monoclinic HfO2 (P21/c), interstitial Ta, net spin 0 μB at charge +3 and 1 μB at charge +2
functional: HISS
remark: the spin is unsure; a lower electronic state was found; such values missed their lab check
emission width at 0 K (electron capture at charge +3): 0.49 eV